Simulation summary

Cs₂MgPb (space group Cmcm) was studied in r²SCAN, where its calculated minimum direct energy gap equals 0.36 eV.
BaP₂N₄ (space group P3̄1m) was studied in PBE, where its mass density equals 4.49 g/cm3, its E_compound − E_competing phases equals 4 meV atom⁻¹ and its cohesive energy Ec equals 5.10 eV/atom.
Ba₃AgZnP₃ (space group P2₁/m) was studied in r2SCAN+rVV10, where its formation enthalpy equals -1.02 eV/atom.
Ac2CoMnO6 (space group C2/m) was studied in r2SCAN+U, where its max. atomic moment equals 2.78 μ_B and its magnetisation μ0M equals 0.57 T.
Within r²SCAN, MgZr₃Nb₅ (space group I4mm) is found to have a magnetic moment of 0.00 μB/atom.
Within diffusion Monte Carlo on cohesion (with LDA's fixed nodes), Na₂TeO₄ (space group Pbcn) is found to have a DMC cohesive energy of 3.61 eV/atom.
Within r²SCAN, Si₂O(SO₄)₃ (space group Ia3̄) is found to have a magnetic moment of 0.00 μB/atom.
Cu(IO₃)₂ (space group P2₁) was studied in r2SCAN+rVV10, where its mean atomic volume equals 14.0 Å³/atom.